First-principles data

- asymmetric Σ17 GB (1 5̄ 5)∥(7̄ 1̄ 1) in bcc Mo, θ = 61.9°, with O on an interstitial site, position 19 in the MLIP stability order of 60 sites (most stable = 1), coverage of 0.71 solute atoms per nm²: r²SCAN + Landauer transport (remark: this method missed its lab check on pure metals' clean boundaries) additional specific resistance due to the solute -0.027 fΩ m², specific resistance (resistance × area) 0.925 fΩ m², mean reflection coefficient for electrons arriving from the (1 5̄ 5) grain 51.3 %, mean reflection coefficient for electrons arriving from the (7̄ 1̄ 1) grain 54.0 %, areal Landauer conductance 0.5691 ×10¹⁵ S/m²